PET-OMAD-S (machine-learned potential) run on tetragonal V-Nb-Mo compound VNb2Mo5 (space group I4/mmm) finished: lowest optical phonon frequency at Γ (imaginary shown as negative) = 157.7 cm-1
hybrid DFT (HSE06) run on Cs3Li3Bi2 (space group R-3m) finished: lowest optical phonon frequency at Γ (imaginary shown as negative) = 28.91 cm-1
hybrid DFT (HSE06) run on orthorhombic Mg-Zr-Co compound MgZrCo (space group Cmcm) finished: lowest optical phonon frequency at Γ (imaginary shown as negative) = 100.7 cm-1
hybrid DFT (HSE06) run on Sr2Ca2Bi2S (space group I4/mmm), -3% uniaxial strain along [001] finished: lowest optical phonon frequency at Γ (imaginary shown as negative) = 41.90 cm-1
DFT (PBEsol) run on orthorhombic In2Al2N3As (space group Cmm2), same cell size and shape as Ga2Al2N3As finished: lowest optical phonon frequency at Γ (imaginary shown as negative) = 80.35 cm-1
DFT (r2SCAN) run on chalcopyrite silver indium diselenide (space group I-42d), (110) plane strained biaxially by +1.5%, remaining dimensions unchanged finished: lowest optical phonon frequency at Γ (imaginary shown as negative) = 28.88 cm-1
DFT (r2SCAN) run on orthorhombic cobalt hafnium niobium silicide (Co4HfNbSi4) (space group Cmmm), [100] axis strained uniaxially by +0.8% finished: lowest optical phonon frequency at Γ (imaginary shown as negative) = 116.7 cm-1
DFT (PBEsol) run on rhombohedral copper chromium diselenide (CuCrSe2) (space group R3m), at a pressure of 10 GPa finished: lowest optical phonon frequency at Γ (imaginary shown as negative) = 95.99 cm-1
DFT (r2SCAN) run on tetragonal lanthanum palladium oxide (La2Pd2O5) (space group P4_2/m) finished: lowest optical phonon frequency at Γ (imaginary shown as negative) = 98.01 cm-1, average high-frequency dielectric constant = 6.573, isotropically averaged refractive index n(λ → ∞) = 2.564
DFT (r2SCAN) run on tetragonal cobalt platinum palladium silicide (Co2PtPdSi2) (space group P4mm), [110] axis strained uniaxially by +1.5% finished: lowest optical phonon frequency at Γ (imaginary shown as negative) = 88.94 cm-1
DFT (r2SCAN) run on rhombohedral Ge4SnSSe4 (space group R3m), [1-100] axis strained uniaxially by +0.75% finished: lowest optical phonon frequency at Γ (imaginary shown as negative) = 35.13 cm-1
DFT (r2SCAN) run on tetragonal B2NP (space group P-4m2), biaxially strained by +2.4% in the (110) plane finished: lowest optical phonon frequency at Γ (imaginary shown as negative) = 257.6 cm-1, average lattice thermal conductivity at 300 K = 46.10 W/m-K, phonon thermal conductivity perpendicular to the c-axis at 300 K = 50.70 W/m-K, c-axis lattice thermal conductivity at 300 K = 36.90 W/m-K, isotopically pure lattice thermal conductivity κ_pure at 300 K, averaged over x, y and z = 47.89 W/m-K
hybrid DFT (HSE06) run on Zr2InN (space group P63/mmc), +1.5% biaxial strain in the (0001) plane, other dimensions held finished: lowest optical phonon frequency at Γ (imaginary shown as negative) = 63.94 cm-1
HSEsol run on RhCu5 (space group P4/mmm) finished: lowest optical phonon frequency at Γ (imaginary shown as negative) = 87.25 cm-1
DFT (PBEsol) run on orthorhombic Ti-Co-Cu compound Ti4Co3Cu (space group Pmmm), shear strain of +4.5% between the [100] and [010] directions finished: lowest optical phonon frequency at Γ (imaginary shown as negative) = -45.68 cm-1
DFT (r2SCAN) run on monoclinic sodium ozonide (NaO3) (space group P2_1), at a pressure of 5 GPa (remark: doubtful: the cell's symmetry or starting geometry may have kept it from a lower structure) finished: lowest optical phonon frequency at Γ (imaginary shown as negative) = 86.79 cm-1
PBE0-1/3 run on CdZnSeTe (space group I212121), at 8 GPa finished: lowest optical phonon frequency at Γ (imaginary shown as negative) = 30.18 cm-1
DFT (PBEsol) run on Mg4HgS2Se3 (space group R3m) finished: lowest optical phonon frequency at Γ (imaginary shown as negative) = 22.22 cm-1
DFT (PBEsol) run on In2Te (space group P-3m1) finished: lowest optical phonon frequency at Γ (imaginary shown as negative) = 79.42 cm-1
DFT (r2SCAN) run on trigonal barium platinum bismuth oxide (BaPtBiO6) (space group P312), [11-20] axis strained uniaxially by +1% finished: lowest optical phonon frequency at Γ (imaginary shown as negative) = 87.97 cm-1
MACE-MPA-0 (machine-learned potential) run on trigonal Ni-In compound Ni2In3 (space group P-3m1), [11-20] axis strained uniaxially by +0.8% finished: lowest optical phonon frequency at Γ (imaginary shown as negative) = 94.20 cm-1
HSE12 run on orthorhombic Fe-Ga compound FeGa (space group Cmcm) (remark: not the ground state) finished: lowest optical phonon frequency at Γ (imaginary shown as negative) = 39.41 cm-1
hybrid DFT (HSE06) run on SrLaZn3In (space group P3m1) finished: lowest optical phonon frequency at Γ (imaginary shown as negative) = 71.62 cm-1
DFT (r2SCAN) run on orthorhombic In3Ga2P3As2 (space group Imm2) finished: lowest optical phonon frequency at Γ (imaginary shown as negative) = 51.61 cm-1